r2SCAN meta-GGA predicts that melilite-type Be2Y2GeO7 has a net magnetic moment μ of 0.00 Bohr magnetons per atom.
r²SCANh predicts that Rb2WO8 (space group R-3c) has a net magnetic moment μ of 0.00 Bohr magnetons per atom.
r²SCAN+rVV10 gives Ge2SiS6 (space group C2/c) a net magnetic moment μ of 0.00 Bohr magnetons per atom.
r²SCAN+rVV10 gives Cu4Dy4K2S9 (space group C2/m) (remark: 4f moments left out) a net magnetic moment μ of 0.00 Bohr magnetons per atom.
r²SCAN+rVV10 predicts that MgLa3O (space group Pm-3m) has a net magnetic moment μ of 0.00 Bohr magnetons per atom.
r²SCAN+rVV10 predicts that Nb2Mg3O8 (space group Cmce) has a net magnetic moment μ of 0.00 Bohr magnetons per atom.
r2SCAN meta-GGA gives LiBO2 (space group I-42d) a net magnetic moment μ of 0.00 Bohr magnetons per atom.
r²SCAN+rVV10 predicts that γ-InSe (space group R3m) has a net magnetic moment μ of 0.00 Bohr magnetons per atom.
r2SCAN meta-GGA gives HfZnAl2 (space group Cmcm) a net magnetic moment μ of 0.00 Bohr magnetons per atom.
r2SCAN meta-GGA gives Au4Pd15Mn (space group P4/mmm) a net magnetic moment μ of 0.38 Bohr magnetons per atom.
r2SCAN meta-GGA gives GaCo4Fe3 (space group P-4m2) a net magnetic moment μ of 1.90 Bohr magnetons per atom.
r2SCAN meta-GGA predicts that Nb2CdBa3O9 (space group P-3m1) has a net magnetic moment μ of 0.00 Bohr magnetons per atom.